1. pristine Ru(0001), reaction Ru(tmm)(CO)3 → C7H5O3Ru* + H* (by C-H scission; Ru(tmm)(CO)3 = tricarbonyl(trimethylenemethane)ruthenium) at a full inhibitor layer of 2,2,6,6-tetramethyl-3,5-heptanedione (enol) (bound by Hthd → C11H19O2* + ½ H2; 1.9 per nm²), 1.57 nm² cell: r²SCAN+rVV10 (remark: an unconfirmed saddle; the inhibitors move aside, over an unknown barrier) C–H distance between the reacting atoms in the transition state 1.56 Å, H–Ru distance between the reacting atoms in the transition state 1.62 Å, C–Ru distance between the reacting atoms in the transition state 2.09 Å